Task: estimate the r²SCAN result for a Sn-for-Si substitution (Sn_Si) (next to 4 Si and 4 Ti) in Ti3WSi8 (#6) (substitution level 1/32) (remark: doubtful: it includes the strain energy of another functional's geometry).
Answer: substitution energy 1.5 eV

Task: estimate the GGA-PBEsol result for an O-for-N substitution (O_N) (next to 1 Hf and 5 Ti) in ordered Hf0.5Ti1.5N (#38) (substitution level 1/8).
Answer: substitution energy -1.4 eV

Q: What does GGA-PBEsol give for As substituting for C in CSi3 (R3m) (1 in 7) (remark: doubtful)?
A: The substitution energy is -0.3 eV.

Q: What does optB88-vdW give for a S-for-N substitution (S_N) in Ti2CN (#59) (substitution level 1/8) (remark: doubtful: it includes the strain energy of another functional's geometry)?
A: The substitution energy is 2.3 eV.

Q: What does MACE-MPA-0 (machine-learned potential) give for a Mo-for-Ta substitution (Mo_Ta) in ordered Ta0.5Nb0.5Co3 (#123) (substitution level 1/4)?
A: The substitution energy is 1.0 eV.

Task: estimate the GGA-PBEsol result for a Sb-for-Ge substitution (Sb_Ge) (next to 3 Ge and 1 Si) in Ge2Si (#12) (+0.5% (001) biaxial strain ({311} of the parent cubic lattice), 1 out of 24 replaced).
Answer: substitution energy 0.8 eV

Q: What does GGA-PBE give for a Sc-for-Y substitution (Sc_Y) (10-fold site) in Y5Ir3 (#130) (substitution level 1/20)?
A: The substitution energy is -0.3 eV.

Q: What does GGA-PBEsol give for a Ge-for-N substitution (Ge_N) (site 2 of 5) in Ga6N5P (#156) (substitution level 1/15)?
A: The substitution energy is 3.6 eV.

Q: What does MACE-MPA-0 (machine-learned potential) give for a Sn-for-Sc substitution (Sn_Sc) in Ge2Sc2Te5 (#164) (substitution level 1/8) (remark: doubtful: it includes the strain energy of another functional's geometry)?
A: The substitution energy is 2.1 eV.

Task: estimate the r²SCAN result for a Fe-for-Si substitution (Fe_Si) in kalsilite (KAlSiO4) (#173) (substitution level 1/6).
Answer: substitution energy 6.8 eV

Task: estimate the PET-OMat-S+D3(BJ) (machine-learned potential) result for a Ru-for-Ti substitution (Ru_Ti) in a sheet of titanium tribromide (substitution level 1/8).
Answer: substitution energy 3.4 eV

Task: estimate the r²SCAN result for a C-for-N substitution (C_N) (next to 6 Mo) in Mo3CrN4 (#187) (substitution level 1/16) (remark: doubtful).
Answer: substitution energy 0.5 eV

Task: estimate the GGA-PBEsol result for a S-for-P substitution (S_P) (site 4 of 5) in ordered Ga0.6Al0.4P (#8) (substitution level 1/15) (remark: doubtful: it includes the strain energy of another functional's geometry).
Answer: substitution energy 0.4 eV

Q: What does PET-MAD-S 1.6 (machine-learned potential) give for Zr substituting for Y in C15 YIr2 (Fd-3m) (1 in 8)?
A: The substitution energy is 0.5 eV.

Task: estimate the PBE+D3 result for a Cd-for-Mg substitution (Cd_Mg) in hexagonal magnesium diboride (substitution level 1/8) (remark: doubtful: it includes the strain energy of another functional's geometry).
Answer: substitution energy 2.1 eV

Task: estimate the r²SCAN result for a Pb-for-Ga substitution (Pb_Ga) (site 1 of 3) in GaBN2 (#156) (substitution level 1/12).
Answer: substitution energy 6.6 eV